DFT results

crystal	space group	system	theory	remark	result
gas-phase reaction Si(CH3)3(N(CH3)2) + Si(OH)(CH3)(OSiH3)2 → Si(CH3)(OSiH3)2(OSi(CH3)3) + HN(CH3)2	-	second reactant: a molecular model of a silanol beside a methyl; surface modeled: a low-k organosilicate	ωB97M-V//ωB97X-D3(BJ)	-	Eckart tunnelling factor κ at 100 °C for the highest TS 1; Eckart tunnelling factor κ at 200 °C for the highest TS 1; Eckart tunnelling factor κ at 300 °C for the highest TS 1; Eckart tunnelling factor κ at 400 °C for the highest TS 1
gaseous CoHI	-	-	ωB97M-V//PBE0-D3(BJ)	spin-orbit coupling is treated only roughly	multiplicity (2S + 1) of the ground state 4
homogeneous gas reaction in which RhCl3 oxidatively adds H2 to afford RhH2Cl3	-	-	PW6B95-D3(BJ)//ωB97X-D3(BJ)	the same calculation in ωB97M-V missed its lab check on activation energies; a ground state's spin is unsure; one step's saddle wasn't found in DFT; a far lower saddle may exist	298 K enthalpy of the transition structure for elementary step 2 of 2 on the singlet PES relative to infinitely separated reactants 12.2 kJ/mol
fluorinated α-Al2O3(0001), with 15.3 F per nm²	-	reaction AlI2* + F* → Al vacancy + AlFI2(g) at a top Al atom (originally bonded to 3 O and 3 F), 1.37 nm² cell	rev-vdW-DF2//r²SCAN+rVV10	not checked against measurements	energy to desorb the etch product 1.24 eV
a-InGaZnO4 (low density, 5.24 g/cc)	-	O atom (bonded to 2 In and 2 Zn at 1.93 to 2.18 Å), pristine, quenched model 8	r²SCAN with semicore states	such values missed their lab check; a learned potential made the glass; the sign means little, as η is near 1	oxygen-17 quadrupolar coupling C_Q -1.11 MHz
elementary step CH3CH(CH3)NCH* → CH3CH(CH3)N* + CH* on NiAl(110) with mixed Al/Ni termination	-	-	rev-vdW-DF2	-	transition-state C–N bond length for the bond being broken 1.87 Å; ν‡ (magnitude of the imaginary frequency, fixed slab) 442 1/cm; net adsorbate charge at the transition state from Bader analysis -1.82 e; zero-point energy correction to the forward activation energy -0.07 eV
Ir(211): cyclo[CH2CH2CH2CH2CH2CH]* → cyclo[CH2CH2CH2CH2CHCH]* + H*	-	-	optB88-vdW//rev-vdW-DF2	the same calculation in rev-vdW-DF2 missed its lab check	transition-state energy relative to the adsorbed reactant 0.37 eV
iron–mercury neutral-atom pair in isolation	-	lowest state found, a positive value means Hg is the positive end of the dipole	scalar-relativistic r²SCAN	-	μ at 0.35 Å separation 2.28 D; μ at 0.4 Å separation 3.08 D; μ at 0.45 Å separation 2.95 D; μ at 0.5 Å separation 1.63 D; μ at 0.6 Å separation -1.16 D; μ at 0.7 Å separation -0.43 D
cubic Ag2LiGe	Fm-3m	(110)-oriented single crystal, current in the (110) plane at 90° to [1-10], completely diffuse boundary scattering at the surfaces	r²SCAN + a Boltzmann size-effect model	not checked against measurements; its bulk resistivity comes from a calculation that missed its lab check; the phonons aren't converged	electrical resistivity at T = 295 K for a square cross-section interconnect line with 5 nm width 37.4 μΩ cm; electrical resistivity at T = 295 K for a square cross-section interconnect line with 10 nm width 25.1 μΩ cm; electrical resistivity at T = 295 K for a square cross-section interconnect line with 20 nm width 19.0 μΩ cm
β′-ZnAg	Pm-3m	orientation-averaged, single crystal, diffuse surface scattering (p = 0)	PBEsol + a Boltzmann size-effect model	not checked against measurements; its bulk resistivity comes from a calculation that missed its lab check	thin-film resistivity at 295 K and 5 nm thickness 12.6 μΩ cm; thin-film resistivity at 295 K and 10 nm thickness 9.05 μΩ cm; thin-film resistivity at 295 K and 20 nm thickness 7.12 μΩ cm; thin-film resistivity at 295 K and 50 nm thickness 5.93 μΩ cm
Ni3Ga	Pm-3m	coherent twin boundary on (111)	LDA on r²SCAN geometries	not checked against measurements	fault energy per unit area 11.6 mJ/m²
clean silicon (001) surface with a 2×1 reconstruction	-	reaction SiH2Cl2(g) → SiHCl2* + H* (dissociative adsorption; SiHCl2 goes to the Si atom and H to the Ga atom) at the two atoms of one dimer (bare Si and bare Ga), 2.36 nm² slab cell	transition-state theory on HSE06-D3(BJ)//r²SCAN+rVV10	r2SCAN+rVV10 missed its lab check on barriers	log10 k (s⁻¹) for barrier crossing from the adsorbed state, 800 °C 8.3; log10 k (s⁻¹) for barrier crossing from the adsorbed state, 1000 °C 8.9
alpha-quartz SiO2	P3221	C on Si's site next to a vacancy of O, in its lowest form at each charge	DD-r²SCAN	depends on the cell's size; not checked against measurements	Ω_rel for q = -1 with E_F at the valence-band maximum -25.2 Å^3; relaxation volume at charge -1, Fermi level at the bottom of the conduction band -45.9 Å^3
Σ3 [1-10] (33-1)/(1 1 13) asymmetrical tilt grain boundary in diamond-structure silicon	-	-	DFT-r2SCAN	not checked against measurements; may not be converged	work of separation, W_sep 2.70 J m-2
bare Cu(111)	-	Se atom (bonded to 2 H, and to Cu of the surface) of intact adsorbed H2Se, coverage 1.14 per nm²	PBEsol ΔSCF on r²SCAN+rVV10 geometries	its lab check passed, but had no case like this; its calibration, in a metal, may not carry over	selenium 3d5/2 electron binding energy below the Fermi level after calibration against a single experimental peak 55.93 eV
hexagonal InTi2C	P6_3/mmc	orientation-averaged, single crystal, diffuse surface scattering (p = 0)	r²SCAN+SOC + a Boltzmann size-effect model	not checked against measurements; its bulk resistivity comes from a calculation that missed its lab check	thin-film resistivity at 295 K and 5 nm thickness 57.6 μΩ cm; thin-film resistivity at 295 K and 10 nm thickness 40.0 μΩ cm; thin-film resistivity at 295 K and 20 nm thickness 30.3 μΩ cm; thin-film resistivity at 295 K and 50 nm thickness 24.2 μΩ cm
the gas-phase reaction Cd(NEt2)2 → CdH(NEt2) + EtN=CHMe	-	-	transition-state theory on ωB97M(2)//PBE0-D3(BJ)	not checked against measurements	log10[k∞(200 °C)/s⁻¹] -6.7; log10[k∞(300 °C)/s⁻¹] -3.2; log10[k∞(400 °C)/s⁻¹] -0.7
MeOH adsorbed on bare Pd(111)	-	coverage 0.95 per nm², intact	rev-vdW-DF2	-	closest bonding distance of adsorbate O to surface Pd 2.32 Å
cleavage of the Ti–O bond by aqueous H2PO4⁻ in the Ti(OH)3-OTi(OH)3 cluster model of TiO2	-	pathway with the entering group first bound to the metal, at 1 M etchant with 3 more explicit waters	ωB97M-V/C-PCM//B3LYP-D4	this method missed its lab check; includes the metal's uptake of water; the metal may hold too few waters; forms with a further bridge, which can be much lower, were left out	ΔG_RC relative to isolated reactants (T = 25 °C) -16.4 kJ/mol; free energy of the Ti–O bond-forming transition state TS1 relative to the isolated reactants at 25 °C -16.6 kJ/mol; relative Gibbs energy of intermediate 1 (bond intact, new group other than H2O on the metal center, 25 °C, separated reactants = 0) -30.4 kJ/mol; ΔG of TS2 vs. separated reactants (Ti–O formation, 25 °C) -24.7 kJ/mol; G(INT2) − G(separated reactants) at 25 °C (bond intact, new non-aqua ligand on the metal) -57.3 kJ/mol; free energy of the third transition state (2 hydrogen transfers) relative to the isolated reactants at 25 °C 16.6 kJ/mol
SiH3F(a) → SiH2F(a) + H(a) on Ti5Si3(0001)-Si/Ti	-	-	optB88-vdW//rev-vdW-DF2	the same calculation in rev-vdW-DF2 missed its lab check; the saddle has no imaginary mode on a rigid slab; the program warned about an electronic state; the barrier may be too low, as DFT didn't follow the whole path; it probably has a faster way to split; the saddle is mainly another motion than the bond's breaking	E_TS relative to the gas-phase reactant -1.90 eV
amorphous indium gallium zinc oxide with an atomic ratio of In:Ga:Zn = 3:1:1	-	O atom (bonded to 2 In, 1 Ga and 1 Zn; 3.31 Å from the defect) at interstitial H (charge -1; as a hydroxyl; nearest metals Zn at 2.3 Å, Zn at 2.5 Å, In at 2.5 Å, In at 2.8 Å and Ga at 3.0 Å)	LAK on r²SCAN geometries	such values missed their lab check; a learned potential made the glass; metals trap two of the electrons, and in HSE06 such forms are almost never as stable as charge +1; includes a lasting rearrangement of the glass	oxygen-17 quadrupolar coupling C_Q 2.36 MHz
orthorhombic NiSi (nickel monosilicide)	Pnma	platinum on the nickel site	PBEsol on r²SCAN geometries	not checked against measurements	dissolution energy of Pt with elemental bulk Pt and Ni as reference states -0.14 eV
reconstructed, initially bare β-Ga2O3(010) surface with 2.9 HF/nm² adsorbed	-	removal of one surface atom as GaF3(g), lateral cell area of 1.37 nm²	r²SCAN+rVV10	not checked against measurements; a rebuilt layer, which a real surface needn't reach; an upper bound	energy of removal at the most favourable site found, using surface ligands where any are needed 5.75 eV
cubic Ga7Pt3	Im-3m	after r2SCAN structural relaxation	r²SCAN+SOC + Boltzmann transport with a constant mean free path	the same calculation in r2SCAN missed its lab check; the mean Hall coefficient's sign depends on the scattering that is assumed	weak-field ordinary Hall coefficient at 295 K 2.58 ×10⁻¹⁰ m³/C